Calculations on thorium nitride fluoride (P4/nmm, No. 129) (temperature: 300) with Boltzmann equation in PBEsol yield a mean lattice thermal conductivity at 300 K by the Boltzmann equation in PBEsol of 7.21 W/(m K).

Calculations on Sr$_{3}$Be$_{2}$P$_{2}$F$_{4}$ (I4/mmm, No. 139) (temperature: 300) with Boltzmann equation in PBEsol yield a mean lattice thermal conductivity at 300 K by the Boltzmann equation in PBEsol of 7.10 W/(m K).

Calculations on palladium(IV) oxide (Pnnm, No. 58) (temperature: 300) with Boltzmann equation in PBEsol yield a mean lattice thermal conductivity at 300 K by the Boltzmann equation in PBEsol of 96.85 W/(m K).

With Boltzmann equation in PBEsol, we obtain for rutile-type zirconium oxide (P4$_{2}$/mnm, No. 136) (temperature: 300) a mean lattice thermal conductivity at 300 K by the Boltzmann equation in PBEsol of 16.99 W/(m K). Experimentally, ZrO2 (phase not stated) has a thermal conductivity of 2.1 W/(m K) (ceramic, 298 K).

With Boltzmann equation in PBEsol, we obtain for tetragonal lanthanum fluoroselenide (temperature: 300) a mean lattice thermal conductivity at 300 K by the Boltzmann equation in PBEsol of 4.10 W/(m K).

Calculations on strontium disulfide (I4/mcm, No. 140) with Boltzmann equation in PBEsol yield a mean lattice thermal conductivity at 300 K by the Boltzmann equation in PBEsol of 4.07 W/(m K).

Calculations on La2ThO4Se (P4/mmm) (temperature: 300) with Boltzmann equation in PBEsol yield a mean lattice thermal conductivity at 300 K by the Boltzmann equation in PBEsol of 7.25 W/(m K).

Calculations on MoPN (P3m1, No. 156) (temperature: 300) with Boltzmann equation in PBEsol yield a mean lattice thermal conductivity at 300 K by the Boltzmann equation in PBEsol of 96.92 W/(m K), a lattice thermal conductivity in its worst direction at 300 K by the Boltzmann equation in PBEsol of 85.26 W/(m K), a ratio of the best direction's lattice thermal conductivity to the worst's at 300 K by the Boltzmann equation in PBEsol of 1.41, a mean width of the phonons, as a share of their frequency, at 300 K by the Boltzmann equation in PBEsol of 0.2 % and a share of the lattice thermal conductivity that is tunnelling between modes at 300 K by the Boltzmann equation in PBEsol of 0.0 %.

With Boltzmann equation in PBEsol, we obtain for Na$_{3}$LuO$_{2}$F$_{2}$ (R$\bar{3}$m, No. 166) (temperature: 300) a mean lattice thermal conductivity at 300 K by the Boltzmann equation in PBEsol of 6.50 W/(m K).

With Boltzmann equation in PBEsol, we obtain for PbBeF4 (I41/a) (temperature: 300) a mean lattice thermal conductivity at 300 K by the Boltzmann equation in PBEsol of 1.30 W/(m K), a lattice thermal conductivity in its worst direction at 300 K by the Boltzmann equation in PBEsol of 1.05 W/(m K), a ratio of the best direction's lattice thermal conductivity to the worst's at 300 K by the Boltzmann equation in PBEsol of 1.36, a mean width of the phonons, as a share of their frequency, at 300 K by the Boltzmann equation in PBEsol of 6.1 % and a share of the lattice thermal conductivity that is tunnelling between modes at 300 K by the Boltzmann equation in PBEsol of 28 %.

With Boltzmann equation in PBEsol, we obtain for TiFeOsSi (P3m1, No. 156) (temperature: 300) a mean lattice thermal conductivity at 300 K by the Boltzmann equation in PBEsol of 13.22 W/(m K).

Calculations on Th2COCl2 (P-4m2) (temperature: 300) with Boltzmann equation in PBEsol yield a mean lattice thermal conductivity at 300 K by the Boltzmann equation in PBEsol of 4.25 W/(m K).

With Boltzmann equation in PBEsol, we obtain for thorium oxide selenide (P4/nmm, No. 129) (temperature: 300) a mean lattice thermal conductivity at 300 K by the Boltzmann equation in PBEsol of 8.46 W/(m K).

Calculations on CsCuTeO$_{3}$ (P2$_{1}$/m, No. 11) (temperature: 300) with Boltzmann equation in PBEsol yield a mean lattice thermal conductivity at 300 K by the Boltzmann equation in PBEsol of 0.56 W/(m K).

With Boltzmann equation in PBEsol, we obtain for BiTaO4 (P-1) (temperature: 300) a mean lattice thermal conductivity at 300 K by the Boltzmann equation in PBEsol of 2.20 W/(m K), a lattice thermal conductivity in its worst direction at 300 K by the Boltzmann equation in PBEsol of 1.81 W/(m K), a ratio of the best direction's lattice thermal conductivity to the worst's at 300 K by the Boltzmann equation in PBEsol of 1.44, a mean width of the phonons, as a share of their frequency, at 300 K by the Boltzmann equation in PBEsol of 4.2 % and a share of the lattice thermal conductivity that is tunnelling between modes at 300 K by the Boltzmann equation in PBEsol of 30 %.

Calculations on PdAu$_{2}$O$_{4}$ (Cmmm, No. 65) (temperature: 300) with Boltzmann equation in PBEsol yield a mean lattice thermal conductivity at 300 K by the Boltzmann equation in PBEsol of 43.74 W/(m K).

With Boltzmann equation in PBEsol, we obtain for PrPtSb (F$\bar{4}$3m, No. 216) (temperature: 300) a mean lattice thermal conductivity at 300 K by the Boltzmann equation in PBEsol of 2.85 W/(m K), a lattice thermal conductivity in its worst direction at 300 K by the Boltzmann equation in PBEsol of 2.85 W/(m K), a ratio of the best direction's lattice thermal conductivity to the worst's at 300 K by the Boltzmann equation in PBEsol of 1.00, a mean width of the phonons, as a share of their frequency, at 300 K by the Boltzmann equation in PBEsol of 2.9 % and a share of the lattice thermal conductivity that is tunnelling between modes at 300 K by the Boltzmann equation in PBEsol of 2 %.

With Boltzmann equation in PBEsol, we obtain for ThNCl (P4/nmm) (temperature: 300) a mean lattice thermal conductivity at 300 K by the Boltzmann equation in PBEsol of 7.85 W/(m K).

With Boltzmann equation in PBEsol, we obtain for Li$_{2}$AuVS$_{4}$ (P$\bar{4}$2m, No. 111) (temperature: 300) a mean lattice thermal conductivity at 300 K by the Boltzmann equation in PBEsol of 2.29 W/(m K).

Calculations on wolframite-type scandium orthotantalate (temperature: 300) with Boltzmann equation in PBEsol yield a mean lattice thermal conductivity at 300 K by the Boltzmann equation in PBEsol of 8.54 W/(m K), a lattice thermal conductivity in its worst direction at 300 K by the Boltzmann equation in PBEsol of 6.31 W/(m K), a ratio of the best direction's lattice thermal conductivity to the worst's at 300 K by the Boltzmann equation in PBEsol of 1.71, a mean width of the phonons, as a share of their frequency, at 300 K by the Boltzmann equation in PBEsol of 1.7 % and a share of the lattice thermal conductivity that is tunnelling between modes at 300 K by the Boltzmann equation in PBEsol of 5 %.

With Boltzmann equation in PBEsol, we obtain for alpha-gallium trifluoride (temperature: 300) a mean lattice thermal conductivity at 300 K by the Boltzmann equation in PBEsol of 9.19 W/(m K).